Task: estimate the HSE result for Co on the Si site in β-SiC (3C polytype, charge 0, spin 1/2, about Cs symmetry, nucleus: C with 3 Si at 1.85 to 1.86 Å and 1 Co at 1.94 Å, 1.94 Å from the atom with the most spin).
Answer: principal ¹³C hyperfine value (smallest in size) 15.6 MHz, principal ¹³C hyperfine value (middle in size) 15.6 MHz, principal ¹³C hyperfine value (largest in size) 52.9 MHz and core-polarization part of the isotropic ¹³C hyperfine coupling -8.38 MHz

Q: What does r²SCAN give for Be on Ga's site next to Si on Ga's site in wurtzite GaN [P63mc] (charge 0, Cs symmetry, local vibrational mode: the 5th highest of 9, in a phonon gap) (remark: its lab check passed, but had no case like this)?
A: The harmonic wavenumber is 475 cm-1.

Q: What does LAK ΔSCF on r²SCAN geometries give for an O atom (neighbours Zn at 1.98 Å (which has 4 O), Ga at 2.05 Å (4 O), In at 2.12 Å (6 O), Zn at 2.13 Å (5 O); 2.41 Å from the defect) at interstitial H (charge -1; as H on metal; nearest metals Ga at 1.6 Å, In at 1.9 Å, Zn at 2.7 Å, Zn at 3.0 Å and Ga at 3.2 Å) in amorphous phase of In-Ga-Zn-O with 2:1:3 cation stoichiometry (remark: not checked against measurements; a learned potential made the glass; usually not the lowest form at this charge; without the cell's charged background, about 0.2 eV higher per unit of positive charge)?
A: The core-level O 1s binding-energy shift (relative to its element's mean in the defect-free film) is -0.82 eV.

Q: What does r²SCAN+rVV10 give for a C atom (in C12H21O5Ti; bonded to 3 C and Ti; C-C 1.46 to 1.53 Å, C-Ti 2.18 Å) of the adsorbed product of the step O-Ti(C5Me5)(OMe)2* + O3 → O-Ti(OMe)2(C5Me5O3)* (earlier: Ti(C5Me5)(OMe)3 binds at O-H and loses OMe as MeOH) on silanol-terminated SiO$_{2}$ (α-cristobalite, (101) face) with 4.9 single ≡Si–OH sites per nm² (coverage 0.61 per nm²) (remark: the product may have lower forms)?
A: The height above the adsorbate-free surface's top heavy atom is 3.0 Å.

Q: What does HSE give for a complex of Hf on the Al site and a vacancy on the O sublattice in α-Al$_{2}$O$_{3}$ [R$\bar{3}$c, No. 167] (charge -1, spin 1, about C1 symmetry, nucleus: O with 4 Al at 1.85 to 2.08 Å, 3.24 Å from the atom with the most spin) (remark: the ground state is unsure)?
A: The isotropic ¹⁷O hyperfine coupling a is -19.4 MHz, the axial ¹⁷O hyperfine coupling b (A∥ = a + 2b) is -2.88 MHz, the quadrupole coupling eQVzz/h of ¹⁷O is 2.31 MHz, the field-gradient asymmetry η is 0.67, the net spin on the atom (in its Voronoi cell) is 0.055 electrons and the net s spin on the atom (in its PAW sphere) is 0.004 electrons.

Task: estimate the HSE result for Ga on Mg's site next to Ti on Mg's site in MgO [Fm-3m] (charge -1, spin 1, about C2v symmetry, nucleus: O with 5 Mg at 1.97 to 2.15 Å, 3.63 Å from the atom with the most spin, mean of 2 alike).
Answer: principal ¹⁷O hyperfine value (smallest in size) -0.80 MHz, principal ¹⁷O hyperfine value (middle in size) 0.94 MHz, principal ¹⁷O hyperfine value (largest in size) 1.62 MHz and core-polarization part of the isotropic ¹⁷O hyperfine coupling 0.15 MHz

Q: What does r²SCAN give for boundary diffusion of the substitutional-Ge/Al-site-vacancy pair along the Σ3 (111) symmetric tilt boundary with [1$\bar{1}$0] tilt axis in CsCl-type IrAl (remark: not checked against measurements)?
A: The migration barrier (along [1-10]) is 1.34 eV, the migration barrier (along [11-2]) is 1.34 eV, the migration barrier in the easiest direction minus the bulk's is -1.27 eV and the migration barrier in the easiest direction minus the bulk's, plus the segregation energy is -0.76 eV.

Q: What does binary-encounter-Bethe (BEB) theory on G0W0 levels//ωB97X-D3(BJ) give for gaseous SiMe2F (name: fluorodimethylsilicon) (remark: not checked against measurements)?
A: The electron energy at the peak of the ionization cross section is 76 eV.